Relaxed structures from a DFT study of these cases:
- O on N's site with added H near the interface of Al2O3 on GaN(0001)
- O on N's site near the interface of Al2O3 on GaN(0001)

They can include metastable forms and reference structures, such as a clean host or a free molecule. Learned potentials proposed many of the starting structures, and made any amorphous part.

A periodic cell (Al52Ga75H5N74O80, charge +2), relaxed in r2SCAN:
286
Lattice="11.4785 0 0 -0.4415 11.47 0 -0.3313 -0.3754 23.6772" pbc="T T T"
N 7.86 5.501 0.039
N 0.798 10.094 0.041
N 8.739 2.461 0.114
N 2.525 4.009 0.089
N 10.956 4.789 0.137
N 6.539 0.175 0.238
N 0.338 1.692 0.198
N 4.751 6.268 0.168
N 6.963 8.558 0.155
N 3.906 9.368 0.196
N 1.685 7.065 0.259
N 10.049 7.836 0.291
N 9.158 10.894 0.289
Ga 5.162 1.489 0.676
Ga 2.16 2.197 0.706
Ga 7.354 3.741 0.676
Ga 2.547 10.631 0.749
Ga 10.473 3.009 0.773
Ga 4.315 4.47 0.751
Ga 1.227 5.246 0.81
Ga 9.574 6.009 0.803
Ga 6.557 6.754 0.773
Ga 3.484 7.575 0.82
Ga 0.344 8.362 0.833
Ga 5.671 9.832 0.83
Ga 10.968 11.341 0.801
Ga 8.3 0.735 0.852
Ga 8.686 9.088 0.884
N 5.184 1.444 2.671
N 2.111 2.203 2.681
N 10.499 2.973 2.729
N 7.395 3.731 2.682
N 4.307 4.492 2.72
N 6.529 6.789 2.738
N 2.54 10.624 2.718
N 10.952 11.376 2.748
N 8.286 0.694 2.783
N 1.226 5.265 2.756
N 9.608 6.017 2.758
N 3.436 7.564 2.765
N 0.352 8.332 2.776
N 8.721 9.093 2.812
N 5.647 9.857 2.771
Ga 3.433 0.939 3.342
Ga 5.64 3.216 3.332
Ga 6.506 0.188 3.367
Ga 0.351 1.699 3.357
Ga 8.722 2.485 3.371
Ga 2.549 3.976 3.357
Ga 10.936 4.75 3.38
Ga 7.837 5.499 3.359
Ga 4.763 6.273 3.355
Ga 1.671 7.046 3.391
Ga 10.054 7.805 3.384
Ga 6.954 8.57 3.405
Ga 3.869 9.36 3.371
Ga 0.794 10.115 3.398
Ga 9.175 10.886 3.396
N 6.512 0.18 5.326
N 3.422 0.934 5.311
N 0.343 1.691 5.324
N 8.732 2.465 5.337
N 5.639 3.22 5.303
N 2.539 3.978 5.33
N 10.934 4.745 5.345
N 7.842 5.512 5.322
N 4.756 6.287 5.323
N 10.053 7.805 5.345
N 3.864 9.356 5.337
N 1.66 7.04 5.359
N 6.96 8.587 5.358
N 0.779 10.105 5.352
N 9.176 10.879 5.354
Ga 5.184 1.443 5.949
Ga 4.316 4.493 5.922
Ga 6.529 6.794 5.946
Ga 3.436 7.567 5.932
Ga 11.381 -0.086 5.983
Ga 8.279 0.677 5.965
Ga 2.1 2.194 5.968
Ga 10.5 2.957 5.97
Ga 7.401 3.732 5.953
Ga 1.216 5.246 5.961
Ga 9.603 6.02 5.958
Ga 0.33 8.325 5.964
Ga 8.738 9.09 5.971
Ga 5.634 9.873 5.961
Ga 2.539 10.63 5.967
N -0.086 -0.106 7.948
N 8.276 0.659 7.933
N 5.169 1.443 7.909
N 2.091 2.195 7.944
N 10.51 2.946 7.941
N 7.405 3.731 7.916
N 4.314 4.506 7.882
N 9.599 6.015 7.921
N 6.534 6.811 7.905
N 3.42 7.571 7.921
N 0.332 8.308 7.948
N 8.756 9.083 7.933
N 5.626 9.883 7.925
N 2.523 10.628 7.931
N 1.206 5.248 7.971
Ga 1.659 7.043 8.43
Ga 8.73 2.441 8.536
Ga 5.63 3.219 8.509
Ga 2.573 3.971 8.523
Ga 7.834 5.52 8.55
Ga 4.771 6.29 8.471
Ga 6.97 8.614 8.517
Ga 3.859 9.375 8.522
Ga 6.498 0.204 8.583
Ga 3.421 0.93 8.579
Ga 0.336 1.66 8.606
Ga 10.885 4.737 8.567
Ga 10.047 7.779 8.578
Ga 0.78 10.084 8.596
Ga 9.182 10.873 8.575
N 4.76 6.326 10.418
N 8.737 2.441 10.481
N 5.619 3.24 10.454
N 2.599 3.993 10.494
N 7.802 5.524 10.524
N 10.068 7.734 10.543
N 6.976 8.658 10.459
N 3.83 9.37 10.484
N 9.204 10.875 10.528
N 6.45 0.256 10.563
N 3.391 0.924 10.555
N 0.331 1.62 10.604
N 10.868 4.745 10.558
O 1.682 7.015 10.572
N 0.799 9.995 10.57
Ga 7.395 3.705 11.036
Ga 1.193 5.143 11.022
Ga 3.519 7.597 11.009
Ga 10.47 2.909 11.138
Ga 4.377 4.553 11.066
Ga 6.516 6.86 11.076
Ga 8.758 9.105 11.099
Ga 5.63 9.915 11.09
Ga 8.273 0.662 11.192
Ga 5.1 1.541 11.226
Ga 2.096 2.207 11.161
Ga 2.52 10.615 11.203
Ga 9.519 6.007 11.286
Ga 0.263 8.289 11.293
Ga -0.529 11.267 11.291
H 8.334 0.598 12.725
O 1.152 5.035 12.85
O 6.563 7.373 12.843
O 7.341 3.325 12.864
O 4.893 4.862 12.853
O 3.719 7.461 12.929
O 9.082 8.932 12.921
O 5.287 9.912 12.9
O 4.62 2.127 13.036
O 1.834 2.443 12.983
O 10.429 2.995 13.072
O 9.038 6.113 13.139
O 0.293 7.832 13.145
O -0.245 10.679 13.072
O 2.555 10.759 13.086
H 3.03 7.956 13.405
Al 5.689 3.403 13.715
Al 8.147 7.646 13.678
Al 0.557 3.553 13.799
Al 8.777 2.887 13.868
Al 5.373 8.344 13.891
Al 0.816 6.348 13.982
Al 4.136 10.827 13.989
Al 10.557 9.204 14.102
Al 4.043 5.761 14.15
Al 1.126 11.145 14.287
Al 3.003 2.41 14.353
O 8.659 1.338 14.753
O -0.282 5.185 14.839
O 2.411 6.254 14.802
Al 9.338 5.718 14.937
O 6.976 8.608 14.869
O 5.571 0.439 14.957
O 4.095 3.956 14.951
O 5.096 6.836 15.048
O 4.217 9.343 14.991
O 3.116 0.747 15.133
O 0.431 0.794 15.138
O 9.678 7.626 15.092
O 6.579 2.993 15.237
O 8.948 4 15.168
O 0.713 9.629 15.219
O 9.442 10.254 15.21
O 1.485 3.116 15.299
Al 10.159 0.511 15.377
Al 7.034 1.166 15.577
O 7.525 5.938 15.613
Al 7.977 9.634 15.962
Al 6.521 7.298 16.17
Al 7.451 4.219 16.294
Al 4.526 0.846 16.471
Al 0.692 2.001 16.592
Al 2.367 6.53 16.567
O 7.266 11.09 16.554
Al 4.347 4.044 16.742
Al -0.173 5.083 16.659
Al 4.062 9.153 16.712
O 10.371 1.471 16.821
O 9.701 5.817 16.926
O 0.679 6.56 16.882
O 2.562 8.244 16.868
Al 0.96 9.14 16.9
Al 9.646 7.607 17.05
O 7.979 8.246 17.077
O 6.159 1.431 17.181
O 3.841 2.413 17.18
O 5.931 4.581 17.376
O 3.21 5.259 17.431
O 5.326 8.039 17.355
O 10.747 8.951 17.427
O 3.985 10.773 17.439
O 0.064 3.566 17.469
O 8.509 3.816 17.759
Al 9.571 2.457 18.01
Al 7.158 0.371 18.075
O 1.574 1.4 18.072
O 1.552 9.883 18.472
O 8.51 1.194 18.739
Al 9.056 5.358 18.696
Al 3.287 2.324 18.887
O 9.704 7.215 18.968
Al 5.073 7.687 19.087
Al 10.282 9.351 19.119
Al 1.549 0.006 19.206
Al 5.89 4.651 19.227
O 5.912 10.807 19.247
O 2.143 3.681 19.329
O -0.619 11.061 19.303
Al 0.324 3.493 19.375
O 10.728 4.976 19.385
Al 2.928 5.328 19.4
O 4.645 6.023 19.436
O 1.677 6.657 19.442
O 3.747 8.836 19.395
O 8.686 10.14 19.353
Al 4.099 10.677 19.37
O 10.582 2.218 19.478
O 3.41 0.63 19.582
O 4.793 3.274 19.631
Al 1.943 8.465 19.646
Al 9.87 0.528 19.687
O 7.543 5.211 19.705
Al -0.195 6.677 19.805
O 6.508 8.11 19.938
Al 7.119 9.705 19.877
O 0.111 8.514 20.063
O 1.59 -0.264 21.134
O 6.732 2.097 21.331
O 0.54 3.647 21.3
O 3.04 5.141 21.308
O 3.976 10.633 21.322
O 9.327 0.645 21.413
Al 5.231 2.937 21.545
O 5.802 4.771 21.509
O 10.772 6.314 21.538
O 2.041 8.663 21.464
O 3.413 2.296 21.571
O 8.97 3.863 21.58
O 7.246 9.771 21.644
Al 3.169 0.474 21.689
Al 7.606 5.136 21.653
O 8.021 6.928 21.727
O 4.828 7.654 21.736
O 10.033 9.273 21.737
Al 0.481 9.608 21.771
Al 8.343 2.142 21.903
Al 2.235 3.645 21.877
Al 10.612 4.521 21.938
Al 6.634 8.079 21.894
Al 4.478 5.903 21.982
Al 3.663 9.015 22.02
Al 9.632 7.532 22.14
Al 8.771 10.49 22.147
H 6.244 -0.231 22.894
H -0.014 1.296 22.854
H 1.353 6.711 22.916
N 3.094 0.515 23.661
N 5.264 2.869 23.653

A periodic cell (Al52Ga75H5N74O80, charge +2), relaxed in r2SCAN:
286
Lattice="11.4785 0 0 -0.4415 11.47 0 -0.3313 -0.3754 23.6772" pbc="T T T"
N 7.861 5.495 0.045
N 0.798 10.084 0.047
N 8.742 2.456 0.121
N 2.528 4.003 0.078
N 10.955 4.781 0.137
N 6.543 0.169 0.238
N 0.338 1.684 0.199
N 4.751 6.261 0.179
N 6.965 8.551 0.158
N 3.906 9.36 0.196
N 1.685 7.057 0.261
N 10.046 7.83 0.304
N 9.158 10.889 0.295
Ga 5.163 1.48 0.67
Ga 2.161 2.192 0.698
Ga 7.356 3.735 0.676
Ga 4.314 4.462 0.75
Ga 2.548 10.624 0.746
Ga 10.476 3.003 0.774
Ga 1.228 5.237 0.802
Ga 9.575 6 0.806
Ga 6.559 6.748 0.774
Ga 3.484 7.568 0.82
Ga 0.345 8.353 0.837
Ga 5.672 9.826 0.826
Ga 10.97 11.334 0.802
Ga 8.302 0.73 0.856
Ga 8.684 9.084 0.889
N 5.191 1.437 2.668
N 2.115 2.196 2.676
N 10.506 2.965 2.732
N 7.4 3.724 2.683
N 4.31 4.484 2.72
N 6.535 6.784 2.74
N 2.546 10.617 2.718
N 8.293 0.688 2.788
N 1.232 5.255 2.751
N 9.615 6.008 2.761
N 3.442 7.556 2.762
N 0.359 8.323 2.78
N 8.726 9.089 2.816
N 5.656 9.851 2.768
N 10.958 11.369 2.751
Ga 3.438 0.935 3.333
Ga 5.645 3.209 3.327
Ga 6.512 0.182 3.365
Ga 0.358 1.692 3.356
Ga 8.729 2.48 3.37
Ga 2.554 3.967 3.354
Ga 10.944 4.742 3.381
Ga 7.842 5.493 3.357
Ga 4.769 6.265 3.351
Ga 1.68 7.034 3.383
Ga 10.057 7.797 3.379
Ga 6.961 8.564 3.404
Ga 3.878 9.351 3.36
Ga 0.801 10.107 3.396
Ga 9.183 10.881 3.398
N 6.525 0.175 5.326
N 3.43 0.932 5.304
N 0.351 1.682 5.328
N 8.743 2.462 5.338
N 5.647 3.215 5.298
N 2.546 3.966 5.327
N 10.944 4.738 5.349
N 7.85 5.508 5.317
N 4.767 6.279 5.317
N 1.676 7.024 5.348
N 10.059 7.797 5.34
N 3.882 9.344 5.323
N 6.976 8.581 5.357
N 0.793 10.094 5.356
N 9.192 10.875 5.359
Ga 5.193 1.44 5.942
Ga 7.407 3.73 5.944
Ga 4.322 4.487 5.915
Ga 6.538 6.788 5.944
Ga 3.449 7.558 5.927
Ga 0.342 8.299 5.94
Ga 2.566 10.622 5.941
Ga -0.082 -0.093 5.983
Ga 8.293 0.674 5.961
Ga 2.106 2.185 5.97
Ga 10.511 2.95 5.973
Ga 1.229 5.236 5.961
Ga 9.609 6.014 5.953
Ga 8.751 9.087 5.972
Ga 5.647 9.864 5.952
N 8.305 0.66 7.932
N 5.177 1.44 7.901
N 7.411 3.736 7.904
N 4.315 4.5 7.871
N 9.605 6.014 7.915
N 6.546 6.812 7.901
N 3.438 7.564 7.91
N 0.35 8.269 7.919
N 8.78 9.09 7.942
N 5.647 9.876 7.913
N 2.568 10.617 7.899
N -0.048 -0.124 7.973
N 2.089 2.181 7.953
N 10.524 2.939 7.953
N 1.221 5.235 7.972
Ga 1.69 7.024 8.439
Ga 8.732 2.453 8.528
Ga 5.636 3.223 8.498
Ga 2.585 3.955 8.53
Ga 4.782 6.281 8.476
Ga 6.989 8.612 8.514
Ga 3.888 9.358 8.524
Ga 0.844 10.035 8.488
Ga 6.516 0.198 8.55
Ga 3.428 0.92 8.572
Ga 0.341 1.651 8.632
Ga 10.895 4.743 8.556
Ga 7.84 5.521 8.55
Ga 10.063 7.774 8.572
Ga 9.211 10.878 8.58
N 5.616 3.246 10.43
N 4.777 6.31 10.407
N 6.466 0.256 10.518
N 3.375 0.911 10.537
N 8.725 2.476 10.47
N 2.605 3.967 10.5
N 10.869 4.793 10.544
N 7.807 5.537 10.522
N 10.081 7.751 10.539
N 7.001 8.673 10.454
N 3.856 9.369 10.474
N 0.952 9.807 10.489
O 1.713 6.979 10.572
H 0.11 10.355 10.611
N 9.213 10.903 10.554
N 0.302 1.678 10.671
Ga 1.211 5.129 11.014
Ga 10.428 3.014 11.143
Ga 7.368 3.728 11.05
Ga 4.381 4.549 11.081
Ga 6.518 6.873 11.076
Ga 3.58 7.606 11.1
Ga 8.777 9.113 11.113
Ga 5.646 9.924 11.081
Ga 8.222 0.714 11.167
Ga 5.12 1.527 11.179
Ga 2.122 2.201 11.218
Ga 2.575 10.613 11.232
Ga 9.507 6.033 11.295
Ga 0.302 8.165 11.306
Ga 11.037 0.184 11.64
H 8.46 0.644 12.694
O 1.11 5.037 12.832
O 6.57 7.405 12.834
O 7.304 3.337 12.862
O 4.79 4.782 12.911
O 3.853 7.51 12.895
O 9.09 8.955 12.932
O 5.304 10.018 12.882
O 4.74 1.946 12.953
O 1.827 2.445 13.035
O 10.391 2.994 13.079
O 9.035 6.14 13.143
O -0.254 10.726 13.07
O 2.532 10.806 13.091
O 0.262 7.824 13.153
Al 8.126 7.674 13.683
Al 5.602 3.302 13.759
Al 0.512 3.59 13.816
Al 5.29 8.413 13.834
Al 8.705 2.908 13.908
Al 4.053 6.063 13.923
Al 0.866 6.363 13.978
Al 4.138 10.931 13.975
Al 10.543 9.171 14.145
Al 1.146 11.13 14.354
Al 2.876 2.381 14.498
O 8.66 1.326 14.75
O -0.263 5.208 14.835
O 2.46 6.17 14.759
Al 9.354 5.745 14.938
O 6.966 8.643 14.853
O 5.55 0.497 15.019
O 4.137 3.59 14.992
O 4.254 9.447 14.988
O 5.089 6.883 15.056
O 9.666 7.644 15.1
O 3.073 0.704 15.179
O 0.419 0.764 15.197
O 6.678 2.983 15.216
O 8.975 4.034 15.18
O 0.677 9.584 15.21
O 9.432 10.265 15.222
O 1.398 3.116 15.338
Al 10.142 0.519 15.421
Al 7.039 1.184 15.612
O 7.535 5.967 15.64
Al 7.952 9.657 15.959
Al 6.503 7.334 16.141
Al 7.456 4.242 16.289
Al 4.525 0.854 16.525
Al 2.458 6.521 16.498
O 7.267 11.116 16.578
Al 0.647 2.016 16.654
Al 4.329 3.968 16.73
Al -0.123 5.134 16.657
Al 4.088 9.187 16.686
O 10.332 1.532 16.835
O 0.742 6.641 16.778
O 2.622 8.235 16.826
O 9.745 5.843 16.941
Al 0.956 9.005 16.88
Al 9.604 7.622 17.06
O 7.957 8.278 17.079
O 6.164 1.465 17.22
O 3.808 2.367 17.275
O 5.913 4.539 17.355
O 3.199 5.214 17.404
O 5.334 8.066 17.357
O 10.735 8.931 17.433
O 0.102 3.627 17.502
O 3.997 10.776 17.477
O 8.503 3.847 17.766
Al 7.14 0.379 18.105
O 1.521 1.397 18.115
Al 9.518 2.47 18.052
O 1.536 9.831 18.451
Al 9.055 5.373 18.709
O 8.493 1.195 18.777
Al 3.303 2.32 18.979
O 9.681 7.217 18.991
Al 5.071 7.684 19.076
Al 10.28 9.346 19.121
Al 1.545 -0.03 19.191
Al 5.887 4.643 19.198
O 5.911 10.801 19.271
O -0.625 11.052 19.304
Al 0.321 3.495 19.384
O 2.149 3.679 19.373
O 10.709 4.979 19.429
Al 2.92 5.33 19.387
O 4.639 6.014 19.406
O 1.652 6.647 19.422
O 3.741 8.82 19.422
O 8.685 10.137 19.362
Al 4.1 10.657 19.389
O 10.564 2.229 19.486
O 3.394 0.598 19.601
Al 9.873 0.525 19.699
O 4.815 3.266 19.662
O 7.528 5.211 19.706
Al 1.935 8.451 19.651
Al -0.213 6.678 19.833
O 6.501 8.1 19.943
Al 7.121 9.692 19.881
O 0.1 8.508 20.078
O 1.584 -0.293 21.135
O 6.734 2.083 21.346
O 0.531 3.638 21.31
O 3.036 5.154 21.306
O 3.976 10.618 21.335
O 9.335 0.64 21.426
O 5.799 4.772 21.532
O 2.034 8.636 21.472
O 3.406 2.286 21.55
Al 5.242 2.936 21.555
O 8.961 3.86 21.585
O 10.774 6.318 21.564
O 7.247 9.76 21.649
Al 3.16 0.456 21.683
Al 7.598 5.132 21.655
O 8.019 6.92 21.733
O 4.829 7.641 21.744
O 10.029 9.265 21.753
Al 0.476 9.59 21.776
Al 8.346 2.136 21.91
Al 2.234 3.647 21.86
Al 10.604 4.518 21.935
Al 6.631 8.07 21.895
Al 4.476 5.896 21.995
Al 3.659 8.997 22.017
Al 9.624 7.529 22.156
Al 8.769 10.483 22.153
H 6.251 -0.236 22.893
H -0.019 1.287 22.854
H 1.352 6.709 22.917
N 3.093 0.508 23.657
N 5.263 2.862 23.654

A periodic cell (Al52Ga75H5N74O80, charge +2), relaxed in r2SCAN:
286
Lattice="11.4785 0 0 -0.4415 11.47 0 -0.3313 -0.3754 23.6772" pbc="T T T"
N 7.861 5.501 0.041
N 0.798 10.094 0.044
N 8.739 2.462 0.116
N 2.525 4.009 0.092
N 10.956 4.79 0.138
N 6.54 0.176 0.239
N 0.338 1.692 0.199
N 4.753 6.268 0.171
N 6.964 8.559 0.158
N 3.906 9.368 0.198
N 1.686 7.065 0.26
N 10.05 7.837 0.292
N 9.159 10.894 0.291
Ga 5.163 1.489 0.676
Ga 2.16 2.197 0.708
Ga 7.355 3.741 0.677
Ga 10.474 3.01 0.773
Ga 4.316 4.471 0.752
Ga 1.227 5.247 0.81
Ga 9.575 6.009 0.804
Ga 6.558 6.754 0.774
Ga 3.485 7.575 0.821
Ga 0.345 8.362 0.834
Ga 5.671 9.832 0.831
Ga 2.547 10.632 0.751
Ga 10.968 11.342 0.802
Ga 8.301 0.736 0.853
Ga 8.687 9.088 0.885
N 5.186 1.444 2.672
N 2.112 2.203 2.683
N 10.5 2.973 2.729
N 7.396 3.731 2.683
N 4.308 4.492 2.722
N 6.531 6.79 2.74
N 2.541 10.625 2.72
N 10.953 11.377 2.749
N 8.287 0.694 2.784
N 1.228 5.266 2.757
N 9.61 6.018 2.758
N 3.438 7.565 2.767
N 0.354 8.332 2.777
N 8.722 9.094 2.813
N 5.648 9.858 2.772
Ga 3.434 0.939 3.342
Ga 5.642 3.216 3.331
Ga 6.508 0.189 3.367
Ga 0.353 1.7 3.358
Ga 8.725 2.485 3.371
Ga 2.551 3.976 3.357
Ga 10.938 4.75 3.38
Ga 7.839 5.499 3.359
Ga 4.764 6.273 3.356
Ga 1.673 7.047 3.392
Ga 10.055 7.805 3.383
Ga 6.956 8.571 3.404
Ga 3.871 9.361 3.371
Ga 0.795 10.116 3.398
Ga 9.177 10.887 3.397
N 6.514 0.181 5.326
N 3.424 0.935 5.312
N 0.345 1.691 5.325
N 8.735 2.465 5.337
N 5.642 3.219 5.303
N 2.541 3.978 5.329
N 10.937 4.745 5.344
N 7.846 5.512 5.322
N 4.759 6.287 5.325
N 10.056 7.806 5.343
N 3.865 9.357 5.337
N 1.662 7.041 5.361
N 6.962 8.588 5.357
N 0.781 10.107 5.352
N 9.178 10.881 5.354
Ga 4.318 4.492 5.919
Ga 6.534 6.795 5.943
Ga 3.439 7.568 5.932
Ga 11.383 -0.085 5.984
Ga 8.28 0.677 5.966
Ga 5.186 1.444 5.95
Ga 2.102 2.194 5.968
Ga 10.503 2.958 5.971
Ga 7.403 3.732 5.951
Ga 1.218 5.245 5.959
Ga 9.608 6.021 5.956
Ga 0.331 8.327 5.962
Ga 8.741 9.092 5.968
Ga 5.635 9.874 5.958
Ga 2.54 10.632 5.967
N -0.083 -0.104 7.949
N 8.277 0.66 7.934
N 5.171 1.443 7.911
N 2.094 2.196 7.944
N 10.513 2.947 7.943
N 7.409 3.73 7.914
N 4.318 4.502 7.878
N 9.607 6.016 7.918
N 6.542 6.813 7.902
N 3.424 7.57 7.924
N 0.333 8.311 7.947
N 8.76 9.085 7.93
N 5.626 9.886 7.923
N 2.524 10.63 7.931
N 1.209 5.247 7.969
Ga 1.657 7.043 8.419
Ga 8.735 2.441 8.537
Ga 5.635 3.218 8.51
Ga 2.576 3.971 8.523
Ga 7.844 5.518 8.54
Ga 4.779 6.285 8.462
Ga 6.974 8.621 8.507
Ga 3.86 9.38 8.52
Ga 6.5 0.204 8.587
Ga 3.423 0.931 8.582
Ga 0.339 1.661 8.61
Ga 10.889 4.738 8.569
Ga 10.049 7.781 8.579
Ga 0.782 10.086 8.599
Ga 9.185 10.875 8.576
N 4.771 6.324 10.405
N 8.742 2.442 10.481
N 5.627 3.237 10.456
N 2.604 3.995 10.494
N 7.819 5.521 10.514
N 10.067 7.739 10.542
N 6.98 8.673 10.45
N 3.825 9.376 10.484
N 9.206 10.879 10.528
N 6.452 0.252 10.568
N 3.392 0.926 10.556
N 0.336 1.623 10.608
N 10.875 4.746 10.56
O 1.674 7.018 10.571
N 0.799 9.999 10.572
Ga 7.402 3.706 11.036
Ga 1.199 5.144 11.027
Ga 6.553 6.874 11.033
Ga 3.488 7.603 10.97
Ga 10.475 2.911 11.142
Ga 4.382 4.545 11.064
Ga 8.76 9.111 11.102
Ga 5.625 9.912 11.102
Ga 8.275 0.664 11.194
Ga 5.103 1.538 11.231
Ga 2.1 2.21 11.168
Ga 2.516 10.62 11.213
Ga 9.53 6.01 11.291
Ga 0.257 8.299 11.303
Ga -0.529 11.271 11.294
H 4.702 6.748 12.523
H 8.34 0.601 12.727
O 3.936 7.273 12.844
O 6.553 7.36 12.827
O 7.35 3.324 12.864
O 4.884 4.841 12.875
O 1.166 5.053 12.854
O 9.058 8.929 12.924
O 5.261 9.901 12.906
O 4.626 2.119 13.037
O 1.839 2.462 12.988
O 10.434 3.006 13.074
O 9.032 6.109 13.138
O 0.254 7.836 13.144
O -0.258 10.671 13.072
O 2.542 10.792 13.089
Al 5.7 3.387 13.715
Al 8.127 7.636 13.678
Al 0.559 3.575 13.806
Al 8.784 2.887 13.872
Al 5.325 8.343 13.917
Al 0.837 6.376 13.979
Al 4.118 10.824 14.001
Al 10.542 9.192 14.103
Al 4.009 5.716 14.22
Al 1.112 11.131 14.288
Al 2.992 2.403 14.369
O 8.659 1.337 14.754
O -0.273 5.205 14.838
O 2.4 6.248 14.833
Al 9.342 5.722 14.935
O 6.957 8.595 14.867
O 5.566 0.438 14.959
O 4.083 3.941 14.976
O 4.213 9.35 15.012
O 0.426 0.788 15.139
O 5.088 6.812 15.073
O 9.67 7.627 15.095
O 3.113 0.747 15.151
O 6.583 2.992 15.239
O 8.958 4.001 15.171
O 0.7 9.624 15.225
O 9.43 10.249 15.208
O 1.475 3.114 15.306
Al 10.154 0.503 15.38
Al 7.032 1.16 15.578
O 7.525 5.934 15.608
Al 7.964 9.625 15.957
Al 6.513 7.288 16.177
Al 7.456 4.22 16.295
Al 4.525 0.843 16.479
Al 0.685 1.996 16.596
Al 2.356 6.531 16.592
O 7.26 11.084 16.554
Al -0.177 5.082 16.66
Al 4.054 9.151 16.727
O 10.368 1.462 16.825
Al 4.348 4.037 16.766
O 9.696 5.817 16.927
O 0.671 6.552 16.922
O 2.552 8.244 16.889
Al 0.953 9.145 16.906
Al 9.64 7.607 17.054
O 7.97 8.241 17.077
O 6.16 1.431 17.182
O 3.84 2.407 17.196
O 5.934 4.581 17.384
O 3.21 5.257 17.446
O 5.321 8.037 17.365
O 10.74 8.953 17.432
O 0.053 3.562 17.471
O 3.982 10.774 17.452
O 8.508 3.815 17.762
Al 9.57 2.456 18.012
Al 7.156 0.367 18.076
O 1.567 1.401 18.081
O 1.547 9.887 18.479
O 8.507 1.192 18.74
Al 9.056 5.357 18.699
Al 3.282 2.323 18.899
O 9.701 7.213 18.971
Al 5.072 7.687 19.096
Al 10.279 9.35 19.124
Al 1.544 0.007 19.214
Al 5.892 4.652 19.235
O 2.139 3.68 19.337
O 5.91 10.809 19.253
O -0.623 11.06 19.311
Al 0.321 3.49 19.378
O 10.726 4.974 19.391
Al 2.929 5.326 19.41
O 4.646 6.023 19.447
O 3.746 8.838 19.404
O 8.682 10.139 19.357
Al 4.098 10.679 19.377
O 10.578 2.217 19.482
O 1.681 6.656 19.456
O 3.405 0.63 19.592
O 4.791 3.277 19.636
Al 1.941 8.465 19.649
Al 9.866 0.528 19.689
O 7.545 5.211 19.71
Al -0.193 6.675 19.803
O 6.507 8.11 19.944
Al 7.117 9.706 19.882
O 0.109 8.511 20.064
O 1.587 -0.261 21.141
O 6.73 2.097 21.334
O 0.538 3.643 21.305
O 3.04 5.139 21.315
O 3.976 10.634 21.328
O 9.325 0.645 21.416
Al 5.231 2.937 21.549
O 5.804 4.771 21.513
O 10.773 6.314 21.539
O 2.038 8.666 21.468
O 3.413 2.296 21.575
O 8.969 3.863 21.584
O 7.245 9.771 21.649
Al 3.168 0.474 21.692
Al 7.608 5.137 21.656
O 8.022 6.928 21.731
O 4.827 7.654 21.74
O 10.033 9.274 21.739
Al 0.48 9.609 21.774
Al 8.342 2.142 21.904
Al 2.234 3.644 21.881
Al 10.611 4.521 21.938
Al 6.634 8.079 21.897
Al 4.48 5.903 21.983
Al 3.662 9.015 22.022
Al 9.633 7.531 22.141
Al 8.771 10.49 22.149
H 6.246 -0.23 22.895
H -0.014 1.295 22.855
H 1.354 6.713 22.917
N 3.094 0.515 23.664
N 5.264 2.87 23.656
